DFT results

## Ga3AlP2As2 (space group Pm), +1.6% biaxial strain in the (001) plane, other dimensions held
HSE06@PBE results
calculated minimum vertical band gap: 1.654 eV

## WMoO$_{6}$, atomically thin sheet
DFT (PBEsol) results
remark: doubtful: the gap is so narrow that the bands may be crossed or inverted
calculated minimum vertical band gap: 0.914 eV